First-principles data

| Crystal | Case | Theory | Remark | Oxygen-17 quadrupolar coupling C_Q [MHz] |
|---|---|---|---|---|
| amorphous InGaZnO4 | O atom (bonded to 3 Ga; 2.80 Å from the defect) at an O vacancy holding one H (charge +1; as H on metal; the missing O was bonded to 2 In, 1 Ga and 1 Zn; nearest metals Ga at 1.7 Å, In at 2.4 Å, Zn at 2.6 Å, In at 2.8 Å and Zn at 3.2 Å) | HSE06 on r²SCAN geometries | such values missed their lab check; a learned potential made the glass | 5.42 |